First-principles data

Calculations on Hf3NiPd2GaAl2 [Amm2] with DFT (r2SCAN) yield a bulk modulus of 157 GPa.